First-principles data

vacuum-separated HfO2 (111) slab containing 5 cation planes and constructed from the non-centrosymmetric orthorhombic structure (space group Pca2_1), P ∥ c, 2 × (O → 2 F) per face, 45 Å² cell | r2SCAN+rVV10 (remark: not checked against measurements; includes the effect of the field from its faces' net charge; it may have no barrier to the lower form; only metastable) | area-normalized excess energy ΔE/2A (average of both faces, relative to the crystal and free HF and H2O at 0 K): 0.196 J m⁻² | energy measured from bulk monoclinic (P21/c) and reservoirs of free HF and H2O at 0 K: 99.8 meV per cation | energy of the exchange reaction between the bare film and HF, evolving H2O, per O replaced by 2 F (negative if exothermic): -2.196 eV | ΔE above the lowest-energy configuration found for the same film: 7 meV per cation
vacuum-separated Hf0.5Zr0.5O2 (111) slab containing 5 cation planes and constructed from the non-centrosymmetric orthorhombic structure (space group Pca2_1), polarization along c, Hf and Zr on alternating planes, (1×2) surface cell of 91 Å² with 1 OH⁻ bound to the positive side and 1 H⁺ to the negative side | r2SCAN on r2SCAN+rVV10 geometries (remark: not checked against measurements; includes the effect of the field from its faces' net charge) | surface excess energy per unit area relative to the parent crystal and gaseous H2O at 0 K, averaged over both sides: 1.182 J m⁻² | excess energy over the bulk monoclinic (P21/c) polymorph and free H2O molecules at 0 K: 389.5 meV per cation | energy of reaction of the pristine film with H2O, per charge pair formed on its faces (negative if exothermic): -2.625 eV
vacuum-separated ZrO2 (111) slab containing 8 cation planes and constructed from the non-centrosymmetric orthorhombic structure (space group Pca2_1), P ∥ c, 4 × (O → 2 F) per face, 46 Å² cell | one-shot HSE06 on r2SCAN+rVV10 orbitals and geometries (remark: not checked against measurements; includes the effect of the field from its faces' net charge) | area-normalized excess energy ΔE/2A (average of both faces, relative to the crystal and free HF and H2O at 0 K): -0.813 J m⁻² | energy measured from bulk monoclinic (P21/c) and reservoirs of free HF and H2O at 0 K: -82.8 meV per cation | energy of the exchange reaction between the bare film and HF, evolving H2O, per O replaced by 2 F (negative if exothermic): -1.524 eV